Simulation summary

Crystal; Case; Theory; Remark; Result
InGaZnO4 in the amorphous phase; In atom (bonded to 5 O at 2.04 to 2.41 Å), non-defective cell, melt-quench realization 2; r2SCAN with semicore states; "such values missed their lab check, which had only other elements; a learned potential made the glass; the sign means little, as η is near 1"; quadrupole coupling C_Q of ¹¹⁵In -223 MHz
amorphous indium zinc oxide with an atomic In:Zn ratio of 1:1; "In atom (with a share of the trapped electrons; neighbours O at 2.09, 2.12 and 2.34 Å; nearest metal Zn at 2.95 Å; 3.65 Å from the defect) at interstitial H (charge -1; as a hydroxyl; nearest metals Zn at 2.7 Å, In at 2.7 Å, In at 2.8 Å, Zn at 2.8 Å and In at 3.0 Å)"; HSE06 on r2SCAN geometries; "such values missed their lab check, which had only other elements; a learned potential made the glass; it may ionize in a larger cell; metals trap two of the electrons, and in HSE06 such forms are almost never as stable as charge +1; includes a lasting rearrangement of the glass; the sign means little, as η is near 1"; "quadrupole coupling C_Q of ¹¹⁵In -357 MHz; field-gradient asymmetry η 0.96"
a-InGaZnO (In:Ga:Zn = 2:1:1); "In atom (bonded to 4 O; to 5 O without the defect; 2.65 Å from the defect) at an O vacancy holding one H (charge +1; as H on metal; the missing O was bonded to 3 In and 1 Ga; nearest metals In at 2.0 Å, Ga at 2.0 Å, In at 2.7 Å, In at 3.3 Å and Ga at 3.6 Å)"; HSE06 on r2SCAN geometries; "such values missed their lab check, which had only other elements; a learned potential made the glass"; quadrupole coupling C_Q of ¹¹⁵In 360 MHz
a-InGaZnO (In:Ga:Zn = 3:1:1); "In atom (bonded to 6 O; 3.91 Å from the defect) at interstitial H (charge -1; as H on metal; nearest metals In at 1.8 Å, Zn at 1.9 Å, Ga at 2.7 Å, In at 2.9 Å and In at 3.3 Å)"; r²SCAN; "such values missed their lab check, which had only other elements; a learned potential made the glass; usually not the lowest form at this charge"; "quadrupole coupling C_Q of ¹¹⁵In 293 MHz; field-gradient asymmetry η 0.56"